DFT results

crystal & space group & system & method & remark & result \\
\hline
hydroxyl-covered monoclinic HfO$_2$(001) with 7.6 bridged OH groups per nm² & - & band of the O-H stretch of OH bonded to two Hf and Mo (one mode per cell) at the reacting site after the step O-H* + MoO2Cl2 → O-MoO2Cl* + HCl, 1.1 nm² cell & r²SCAN+rVV10 & the product may have lower forms & mean bond length ⟨r⟩ of the stretching bonds 0.966 Å; Cartesian interatomic force constant along the bond 47.6 eV/Å² \\
K on W's site in amorphous Ni55W45 & - & mean over sites & r2SCAN & a learned potential made the glass & net Bader charge of K 0.53 e; atoms-in-molecules (AIM) volume of K 13.3 Å^3; magnetic moment of K 0 Bohr magnetons; shortest interatomic distance from K 2.68 Å \\
hydroxylated α-Al2O3(0001), with 15.3 bridging OH per nm² & - & reaction O-ZnEt* + H2O → O-Zn(OH)* + C2H6 (co-reactant's ligand exchange; following O-H* + ZnEt2 → O-ZnEt* + C2H6; the grafted Zn is bonded to one O and two OH of the surface), 1.37 nm² cell & transition-state theory on r²SCAN+rVV10 & this method missed its lab check on barriers; the reference surface relaxed to a lower form & log10 k for the surface reaction of the adsorbed reactant (k in s⁻¹, 300 °C) 2.0; log10 k for the surface reaction of the adsorbed reactant (k in s⁻¹, 400 °C) 3.6 \\
polar orthorhombic (Pca21) ZrO2 with uncompensated vacancies on 1.56% of the O sites & - & (001) film at 0% biaxial strain, Zr32O63 cell, uniform polarization reversal with the polar and spacer layers swapping roles & r²SCAN+rVV10 & this method missed its lab check; real films switch at far lower fields & intrinsic coercive field from the maximum slope of the switching path, forward 10.9 MV/cm; theoretical intrinsic coercivity from the steepest slope of the polarization-reversal path, backward 9.0 MV/cm \\
wurtzite GaN & P63mc & B on Ga's site next to Mn on Ga's site, in its lowest form at each charge & HSE06 & not checked against measurements & CTL (+1/0) referenced to the valence band edge, cell volume changed hydrostatically by -1.5% 0.915 eV; CTL (+1/0) referenced to the valence band edge, cell volume changed hydrostatically by +1.5% 0.858 eV; thermodynamic transition level ε(+1/0) relative to the valence band maximum under -2% biaxial strain in the (001) plane 0.801 eV; thermodynamic transition level ε(+1/0) relative to the valence band maximum under +2% biaxial strain in the (001) plane 0.753 eV; (+1/0) charge transition level above the VBM at -1% strain under uniaxial stress along [100], most favorable defect orientation 0.844 eV; (+1/0) charge transition level above the VBM at +1% strain under uniaxial stress along [100], most favorable defect orientation 0.860 eV \\
reaction TiCpCl3* + SiCl3* → TiCpCl2* + SiCl4* on Si/Ti-terminated C54-TiSi2(131) (axes a < b < c) & - & - & RPBE//rev-vdW-DF2 & this method puts whole depositions too far uphill & ΔE$_{rxn}$ (species adsorbed separately) 0.46 eV \\
clean Rh(111) & - & band of the antisymmetric C-H stretch of CH3 bonded to In (4 modes per cell) at the reacting site after the step InMe3 → InMe2* + Me*, 1.0 nm² cell & r²SCAN+rVV10 & such values missed their lab check in r2SCAN+rVV10; the product may have lower forms & harmonic band position averaged over modes with intensities as weights 3121 cm-1; anharmonic wavenumber estimated from a Morse potential 2992 cm-1; harmonic vibrational frequency upon H-to-D isotopic substitution 2312 cm-1 \\
single gold adatom at an A-type step, with its square microfacet, on Zr(0001) & - & - & transition-state theory on RPBE with PBEsol's prefactor & the same calculation in r2SCAN+rVV10 missed its lab check on barriers; the program warned about an electronic state; the slab's magnetism may be an artefact & on-terrace surface-diffusion hopping rate per path at 25 °C 2e+09 s⁻¹; on-terrace surface-diffusion hopping rate per path at 100 °C 7.4e+09 s⁻¹; on-terrace surface-diffusion hopping rate per path at 250 °C 3.3e+10 s⁻¹ \\